Computed values

| formula | space group | case | theory | remark | result |
|---|---|---|---|---|---|
| F occupying the oxygen site in a-InGaZnO4 | - | at an O site originally bonded to In at 2.05 Å, In at 2.06 Å, In at 2.12 Å | r2SCAN | a learned potential made the glass; not checked against measurements; one site in one model; in a larger cell the conduction band may take its electrons; includes a lasting rearrangement of the glass | E_CBM - E(+/-) -1.32 eV |
| N/MoSi2(110) (atomic adlayer, tetragonal substrate, Mo/Si termination) | - | 1.25 nm² cell | RPBE//rev-vdW-DF2 | not checked against measurements; the surface itself rearranges; may be far too high, as forms that rebuild the surface were set aside | average formation energy per adsorbate with respect to N2 gas, 12.0 adsorbates/nm² 0.04 eV; average formation energy per adsorbate with respect to N2 gas, 13.6 adsorbates/nm² 0.15 eV; average formation energy per adsorbate with respect to N2 gas, 16.8 adsorbates/nm² 0.47 eV |
| pair of bare Cu(111) and, as its reference, amorphous SiO2 with 4.1 OH/nm² | - | initial uptake of MoCl5 after the inhibitor trimethoxy(propyl)silane (100 Pa; a full layer wherever it stays), precursor at 10 Pa | transition-state theory on r²SCAN+rVV10 (no better than guessing on published processes) | this method missed its lab check on sticking probabilities; first steps on ideal surfaces, not a film's selectivity; one patch of a glass that a learned potential made; the slab has a lower form; this approach missed its lab check on selectivity; uptake on Cu(111) may be too high; uptake on SiO2 may be too low | orders of magnitude by which uptake on Cu(111) is faster than on SiO2 at 250 °C 1.0; orders of magnitude by which uptake on Cu(111) is faster than on SiO2 at 400 °C 1.8; orders of magnitude by which uptake on Cu(111) is faster than on SiO2 at 550 °C 2.2 |
| BiAlO3 with the defect pyrochlore structure | - | stress-free, space group Cc | r²SCAN+rVV10 | not checked against measurements; the defect-pyrochlore cell's phonons weren't tested | average Bi–ligand bond length 2.165 Å; Bi-site ECoN 3.4; average Al–ligand bond length 1.863 Å; Al-site ECoN 4.9 |
| La-substituted m-phase HfO2 (P21/c) with a La cation fraction of 6.25% and a compensating O-vacancy fraction of 1.56% | - | clamped to the polar phase's (001) plane at +2% biaxial strain, in its own lowest orientation, one quasi-random Hf30La2O63 cell | r2SCAN | not checked against measurements | calculated E_gap (counting any defect levels) 4.1 eV |
| the aqueous conversion of [Ni(NH3)5(H2O)]²⁺ (octahedral, triplet) to [Ni(NH3)5]²⁺ (square pyramidal, triplet) | - | balanced by liquid water | PBE0-D3(BJ)/SMD//B3LYP-D4 with no outer waters | not checked against measurements | ΔG⦵ at 25 °C 9.1 kJ/mol |
| gaseous BrF3⁻ | - | doublet, anion of: bromine trifluoride | ωB97X-D3(BJ) | - | net Hirshfeld charge on the Br atom 0.15 e; minimum Hirshfeld charge on a single F atom -0.40 e; highest Hirshfeld charge on any F atom -0.38 e; Hirshfeld spin population ρ_spin(Br) 0.48; lowest spin population on an individual fluorine atom from Hirshfeld analysis 0.03; highest Hirshfeld atomic spin density on any F atom 0.45 |
| O3 adsorption complex on an isolated two-dimensional WSe2 single layer | - | coverage 0.66 per nm², intact | RPBE-D3//r²SCAN+rVV10 | not checked against measurements; the gap nearly closes, so it's sensitive to the cell and method | adsorption energy (negative if bound) -0.28 eV |
| gas-phase reaction LaCl3(NH2Me) → LaCl3 + MeNH2 | - | - | a collision-limit estimate on ωB97M(2)//PBE0-D3(BJ) | not checked against measurements | upper limit of log10 k∞ (k∞ in s⁻¹) at 200 °C 3.5; upper limit of log10 k∞ (k∞ in s⁻¹) at 300 °C 6.1; upper limit of log10 k∞ (k∞ in s⁻¹) at 400 °C 7.9 |
| methylated a-SiO2 slab modeling SiOCH, bearing 2.8 Si-CH3 groups and 1.4 OH groups per nm² | - | reaction OH* + benzotriazole → C6H4N3* + H2O, 1.45 nm² cell, gas at 10 Pa | transition-state theory on optB88-vdW//r²SCAN+rVV10 | r2SCAN+rVV10 missed its lab check on sticking probabilities; one patch of a glass that a learned potential made; the slab may have a lower form | log10(net TOF / s⁻¹) at 150 °C, without competing reactions -7.1; log10(net TOF / s⁻¹) at 250 °C, without competing reactions -6.1; log10(net TOF / s⁻¹) at 350 °C, without competing reactions -5.5; log10(net TOF / s⁻¹) at 450 °C, without competing reactions -5.0 |
| unsupported 8-cation-layer (011) slab cleaved from ferroelectric o-HfO2 (Pca21) | - | polar axis c, at -1.5% biaxial strain, with 1 × (OH⁻ added on the positive face and H⁺ added on the negative face) per 36 Å² cell | LDA on r²SCAN+rVV10 geometries | not checked against measurements; rough, as the bare film leaves this phase | reaction energy relative to the bare film per pair of charges added to the surfaces, with uptake of H2O (negative if favorable) -1.276 eV |
| hafnium-doped wurtzite Al0.67Sc0.33N (12.5% of the cation sites) with 4.17% compensating cation vacancies | - | stress-free, one quasi-random Al24Sc16Hf6N48 cell | PBEsol | - | piezoelectrically stiffened longitudinal sound velocity along the c axis 6.93 km s⁻¹ |
| *HCO → *CH + *O over Co(0001) | - | - | RPBE//rev-vdW-DF2 | - | activation energy from the adsorbed reactant 0.79 eV |
| gaseous GaCl2(OtBu) | - | name: (tert-butoxo)dichlorogallium | ωB97M-V//ωB97X-D3(BJ) | - | gallium 4s content of the orbital containing the added electron in the relaxed negative ion 35 %; gallium 4p content of the orbital containing the added electron in the relaxed negative ion 28 %; chlorine 3p content of the orbital containing the added electron in the relaxed negative ion 23 %; oxygen 2p content of the orbital containing the added electron in the relaxed negative ion 4 %; portion of the geometry-optimised anion's extra-electron orbital falling outside the shells occupied in the free atoms 6 %; r_rms (added-electron orbital, anion at its optimized geometry) 2.0 Å |
| Ta(NH2)Cp2 adsorbed on N-terminated ε-TaN(10-11) | - | - | rev-vdW-DF2 | - | maximum C-C bond length within the adsorbate 1.55 Å; internal C-H bond length of the adsorbate 1.15 Å; internal Ta-N bond length of the adsorbate 2.23 Å |
| third transition state in the aqueous oxidation of the Si-Si bond of Si(GeH3)(SiH3)(OH)-SiH3 (a cluster model of SiGe) by peracetic acid | - | 3 further explicit waters, etchant at 1 mol/L, multistep oxidation; at this point: Si-O forms, Si-Si breaks, O-O breaks and 3 H transfers | B3LYP-D4/C-PCM | - | interatomic distance r(Si-Si) for the bond to the departing group 2.426 Å; magnitude of the imaginary vibrational frequency 460 1/cm |
| a-Al2O3/a-In3GaZn2O8 interface with a nearby oxygen vacancy | - | 1.3 Å into the amorphous Al2O3 from interface 1 | HISS | one site in one model; shallow levels aren't counted; a nearby site is lower; a lower state of another sort isn't counted; a lower structure may be missing | Fermi-level-independent charge state in the band gap of amorphous In3GaZn2O8 2 e |
| Al(CH3CH(CH2)CH3)2Cl/RuAl(100) (Al-terminated) | - | - | RPBE//rev-vdW-DF2 | the same calculation in rev-vdW-DF2 missed its lab check | adsorption energy E_ads (negative = bound) -0.46 eV; E_form using solid Al and CH4, HCl and H2 gases as references 4.78 eV |
| single Ca adatom on a free-standing pristine InSe monolayer | - | - | RPBE on r²SCAN+rVV10 geometries | not checked against measurements; may not be converged; a trap on the path costs more to leave | out-of-plane migration barrier through the layer from the landing site 1.03 eV |
| gas-phase abstraction Ru(PhEt)(chd) + CH3 → Ru(cyclo[C(CH2CH2)CHCHCHCHCH])(chd) + CH4 | - | PhEt: ethylbenzene, chd: 1,3-cyclohexadiene | ωB97X-D3(BJ) | - | length of the first reactant's carbon–hydrogen bond undergoing reaction 1.10 Å; MBO(C–H) for the reacting bond in the first reactant 0.97; Hirshfeld charge of Ru in the first reactant 0.32 e; Hirshfeld charge of the reaction-site C atom in the first reactant -0.12 e |
| bare (110) face of tungsten | - | reaction Hf(NMe2)4 → Hf(NMe2)3* + NMe2* (Hf(NMe2)4 = tetrakis(dimethylamido)hafnium) at a full inhibitor layer of 2,2,6,6-tetramethyl-3,5-heptanedione (enol) (bound by Hthd → C11H19O2* + ½ H2; 1.3 per nm²), 1.48 nm² cell | optB88-vdW//r²SCAN+rVV10 | not checked against measurements | ΔE‡ relative to the separated reactants 0.71 eV; activation energy Ea referenced to the adsorbed state 1.80 eV; shift of the transition-state energy by the inhibitor, inhibited less uninhibited surface, each at its best site 3.67 eV; reaction energy before product desorption, relative to the separated reactants 0.10 eV |
| Sc6Pb5 | #72 | r2SCAN structure, axes c < a < b | r2SCAN | - | ρλ along the a axis at constant λ 42.0 ×10⁻¹⁶ Ω m²; ρ₀λ product along b (constant mean free path approximation) 42.0 ×10⁻¹⁶ Ω m²; c-axis ρ₀λ figure of merit in the constant-mean-free-path approximation 42.9 ×10⁻¹⁶ Ω m²; ρλ product (constant mean free path, from the direction-averaged conductivity) 42.3 ×10⁻¹⁶ Ω m² |
| gaseous Ga(SH)3 | - | name: tris(sulfanyl)gallium | ωB97X-D3(BJ) | - | vibrational zero-point energy 0.790 eV; lowest harmonic vibrational frequency 109 1/cm; highest harmonic frequency 2753 1/cm |
| wurtzite ZnO with Ca on 33.3% of the cation sites | - | stress-free, one quasi-random Zn32Ca16O48 cell, uniform polarization reversal through the layered hexagonal structure | r2SCAN | the same calculation in r2SCAN+rVV10 missed its lab check; real films switch at far lower fields | homogeneous-switching coercive field from the path's steepest slope, forward 10.1 MV/cm; ideal coercive field from the steepest point of the switching energy profile, backward 10.1 MV/cm |